Formula & Space group & Functional & ΔHf [eV atom⁻¹] \\
\hline
orthorhombic SrCr10O15 & Cmce & r²SCAN+U & -2.33 \\
orthorhombic NdCu2Al & Pnma & DFT (r2SCAN) & -0.30 \\